{"formula": "C-for-Si substitution in the near-interface region of SiO2 on polar-oriented 4H-SiC", "case": "interface 2 between 4H-SiC (C face, (000-1)) and amorphous SiO2, 2.3 Å into the SiO2, 4 O nearest neighbours", "xc": "HISS", "remark": "one site in one model; a metastable level in HSE06; includes a wider rearrangement of the stack; involves a charge that breaks a bond of the interface's own; not converged with the cell's size; the same calculation in HSE06 missed its lab check", "0/-1 CTL referenced to the 4H-SiC VBM [eV]": 3.30, "-1/-2 CTL referenced to the 4H-SiC VBM [eV]": 2.94}